{"compound": "HfZrSi2O8", "space_group": "I-4m2", "method": "DFT (PBEsol)", "energy relative to the composition-weighted average of HfSiO4 and ZrSiO4 in their I41/amd forms [meV per atom]": 0.154}